Simulation summary

| Crystal | Symmetry | System | Functional | Theoretical bandgap energy [eV] |
|---|---|---|---|---|
| WVS2Se2 | P3m1 | at 1.5 GPa | PBE+D3(BJ) | 0.0 |